According to DFT-PBEsol, the (110) surface of stishovite (SiO2) [P42/mnm] (5.9 Å film) has an ionisation energy of 8.16 eV. In the lab, SiO2 (amorphous) shows an ionisation energy of 9.4 eV.